Crystal & Symmetry & System & Method & Remark & Result \\
\hline
CuIn$_3$As$_2$Se$_2$ & P-4m2 & - & SCAN0 & - & theoretical E$_g$^dir 1.101 eV \\
CaZrP$_2$O$_8$ & C2/m & - & DFT-PBEsol & - & G$_H$ 44.79 GPa; VRH-averaged elastic modulus E 109.8 GPa; ν$_H$ 0.226; polycrystalline longitudinal elastic wave velocity v$_l$ 6.118 km/s; transverse elastic wave velocity in the polycrystal 3.642 km/s \\
InGa4P2As3 & R3m & at 1 GPa & DFT-PBEsol & without LO-TO splitting & highest-frequency Γ mode without LO–TO splitting 372 cm-1 \\
Na$_2$LiTlI$_4$ & Cmmm & - & DFT-PBEsol & - & mean high-frequency relative permittivity 4.435; long-wavelength refractive index n$_∞$ averaged over polarisation directions 2.106 \\
MoRu$_2$Ni$_2$ & I4mm & +1.5% [001]/[110] shear strain & DFT-PBEsol & - & lowest Γ-point phonon frequency excluding acoustic modes (imaginary reported as negative) 114.6 cm-1 \\
Mg$_3$HfTi$_2$Ir$_3$Ga$_3$ & Imm2 & - & DFT-PBEsol & - & bulk modulus B$_0$ 158 GPa \\
B$_3$As$_2$Sb & Imm2 & +1.5% [010] uniaxial strain & DFT (LDA) & - & average volume per atom 14.9 Å³/atom \\
MnAu5 & P-62m & +4.5% shear strain between [0001] and [1-100] & DFT (r2SCAN) & - & ⟨d$_{NN}$⟩ 2.845 angstrom; shortest bond length from Mn to its first coordination sphere 2.834 angstrom; longest Mn bond length in the first coordination shell 2.964 angstrom \\
Y$_2$O$_2$IBr & C2/m & - & HSE06+D3(BJ) & - & directionally averaged hole effective mass (harmonic mean) 0.711 mₑ; enthalpy of mixing ΔH$_{mix}$ from the R-3m end members YOBr and YOI -1.700 meV atom⁻¹ \\
InGa$_2$TeSe$_2$ & P3m1 & +1.2% biaxial strain parallel to (0001) & r2SCAN+D3(BJ) & - & average volume per atom 28.5 Å³/atom \\
Ta$_3$Te & Pm-3n & - & HSEsol & - & density of electronic states g(E) within roughly 0.2 eV on either side of the Fermi level 0.426 states/eV per atom \\
MoNiSn & P63/mmc & on the lattice of NbNiSn & DFT-PBEsol & - & bulk resistivity × MFP, basal plane 11.42 10⁻¹⁶ Ω m²; (ρλ)_c 8.955 10⁻¹⁶ Ω m² \\